Within AM05, ordered SrHg<sub>1.5</sub>Zn<sub>0.5</sub>Ga<sub>2</sub> in P-4m2 is found to have an electronic density of states near the Fermi level (within about 0.2 eV) of 0.340 states/eV per atom.
Ir4 Sn1 Zn3 in I4/mmm was studied in DFT-LDA, where its electronic density of states near the Fermi level (within about 0.2 eV) equals 0.252 states/eV per atom, its shear modulus (VRH average) equals 98.63 GPa, its Young's modulus (Voigt–Reuss–Hill average) equals 261.3 GPa, its elastic stiffness coefficient c<sub>11</sub> equals 393.4 GPa, its elastic stiffness coefficient c<sub>12</sub> equals 147.6 GPa and its elastic stiffness coefficient c<sub>13</sub> equals 200.6 GPa.
Mn4 Ti5 W1 in P4/mmm (at 12 GPa) was studied in TASK, where its electronic density of states near the Fermi level (within about 0.2 eV) equals 0.962 states/eV per atom.
ScNi2 in Fd-3m (at 2.5 GPa) was studied in AM05, where its electronic density of states near the Fermi level (within about 0.2 eV) equals 0.691 states/eV per atom.
Ba2Cu2AsSbF2 in P4mm was studied in vdW-DF-cx, where its electronic density of states near the Fermi level (within about 0.2 eV) equals 0.362 states/eV per atom.
Within WC, Cu1 Na1 P1 S4 in I-4 (at the lattice parameters of AgCuPS<sub>4</sub>) (remark: doubtful: a control may not isolate what it is meant to, or may not be quite as described) is found to have an electronic density of states near the Fermi level (within about 0.2 eV) of 0.934 states/eV per atom.
Within GGA-PBEsol, C1 Mo1 N1 Ti1 in R3m (at 3 GPa) is found to have an electronic density of states near the Fermi level (within about 0.2 eV) of 0.381 states/eV per atom and a Fermi velocity averaged over the Fermi surface of 5.442 10⁵ m/s.
Within r²SCAN, Hf1 Ni1 Si2 V2 in R-3m is found to have an electronic density of states near the Fermi level (within about 0.2 eV) of 0.774 states/eV per atom.
Au6 Fe2 Li1 in C2/m was studied in mBEEF, where its electronic density of states near the Fermi level (within about 0.2 eV) equals 0.575 states/eV per atom, its spin polarisation of the electronic states near the Fermi level equals -56.29 % and its largest atomic spin magnetic moment equals 3.281 μB.
Within AM05, B1 Cu1 Ti1 in P-3m1 is found to have an electronic density of states near the Fermi level (within about 0.2 eV) of 0.495 states/eV per atom.
Within r²SCAN, ZrTiSn2Se2 in P4mm is found to have an electronic density of states near the Fermi level (within about 0.2 eV) of 0.380 states/eV per atom, a shear modulus (VRH average) of 26.80 GPa, a Young's modulus (Voigt–Reuss–Hill average) of 73.70 GPa, an elastic stiffness coefficient c<sub>11</sub> of 168.6 GPa, an elastic stiffness coefficient c<sub>12</sub> of 72.75 GPa and an elastic stiffness coefficient c<sub>13</sub> of 48.15 GPa.
D019 WIr<sub>3</sub> (+4.5% shear, axes [11-20] and [1-100]) was studied in r²SCAN, where its electronic density of states near the Fermi level (within about 0.2 eV) equals 0.532 states/eV per atom, its E<sub>strain</sub> equals 21.07 meV atom⁻¹ and its shear stress equals 10.21 GPa.
Within r²SCAN, CrSi in P213 is found to have an electronic density of states near the Fermi level (within about 0.2 eV) of 0.969 states/eV per atom.
Ga2 Pd1 Sc2 in P4/mbm was studied in r²SCAN, where its electronic density of states near the Fermi level (within about 0.2 eV) equals 0.597 states/eV per atom, its shear modulus (VRH average) equals 50.85 GPa, its Young's modulus (Voigt–Reuss–Hill average) equals 131.0 GPa, its elastic stiffness coefficient c<sub>11</sub> equals 150.0 GPa, its elastic stiffness coefficient c<sub>12</sub> equals 112.1 GPa and its elastic stiffness coefficient c<sub>13</sub> equals 65.89 GPa.
Within TM, MoCr2C in Cmcm is found to have an electronic density of states near the Fermi level (within about 0.2 eV) of 0.732 states/eV per atom.
Within r²SCAN, Rh4LiGaGe2 in P4/mmm is found to have an electronic density of states near the Fermi level (within about 0.2 eV) of 0.410 states/eV per atom.